Simulation summary

| crystal | system | theory | summed spin population Σρ(C) [electrons] | summed spin population Σρ(F) [electrons] | summed spin population Σρ(N) [electrons] | summed spin population Σρ(Si) [electrons] |
|---|---|---|---|---|---|---|
| 4H-SiC | complex formed by N on the C site and F on the C site, 4H polytype, charge -1, spin 1/2, on the hexagonal site of C and the quasi-cubic site of C, about C1 symmetry | PBEsol on HSE06 geometries | 0.29 | 0.03 | 0.00 | 0.68 |